{"compound": "alpha-SnO", "space_group": "P4/nmm", "method": "DFT (PBE)", "net magnetization [Bohr magnetons per atom]": 0.00}
{"compound": "PaTi2", "space_group": "R-3m", "method": "optB86b-vdW", "net magnetization [Bohr magnetons per atom]": 0.00}
{"compound": "K2CoH7", "space_group": "P63mc", "method": "DFT (PBEsol)", "net magnetization [Bohr magnetons per atom]": 0.00}
{"compound": "Cr2AsP3", "space_group": "C2/m", "method": "r2SCAN meta-GGA", "net magnetization [Bohr magnetons per atom]": 0.00}
{"compound": "Be2HBO3F2", "space_group": "P1", "method": "HSE06 hybrid DFT", "net magnetization [Bohr magnetons per atom]": 0.00}
{"compound": "cubic double perovskite Ba2CaMoO6", "method": "DFT (PBE)", "net magnetization [Bohr magnetons per atom]": 0.00}
{"compound": "D022 TaAl3", "space_group": "I4/mmm", "method": "DFT (PBE)", "net magnetization [Bohr magnetons per atom]": 0.00}
{"compound": "La2O(CN2)2", "space_group": "Pm", "method": "r2SCAN+rVV10", "net magnetization [Bohr magnetons per atom]": 0.00}
{"compound": "SrMn2SiP", "space_group": "P4/mmm", "method": "DFT (PBE)", "net magnetization [Bohr magnetons per atom]": 0.00}
{"compound": "Li3BeO(PO4)", "space_group": "Pna21", "method": "r2SCAN meta-GGA", "net magnetization [Bohr magnetons per atom]": 0.00}
{"compound": "Ni3Te2", "space_group": "P21/m", "method": "r2SCAN+rVV10", "remark": "the magnetic order is undecided", "net magnetization [Bohr magnetons per atom]": 0.06}
{"compound": "sodium tantalum chloride", "space_group": "P-31c", "method": "r2SCAN+rVV10", "net magnetization [Bohr magnetons per atom]": 0.00}
{"compound": "NH4VCl3", "space_group": "C2221", "method": "r2SCAN+rVV10", "net magnetization [Bohr magnetons per atom]": 0.00}
{"compound": "Gd2CSe", "space_group": "R-3m", "method": "r2SCAN meta-GGA", "net magnetization [Bohr magnetons per atom]": 0.00}
{"compound": "chromium monoboride", "space_group": "Cmcm", "method": "DFT (PBE)", "net magnetization [Bohr magnetons per atom]": 0.00}
{"compound": "CoZr4N4", "space_group": "P4/nmm", "method": "r2SCAN meta-GGA", "remark": "the magnetic order is undecided", "net magnetization [Bohr magnetons per atom]": 0.19}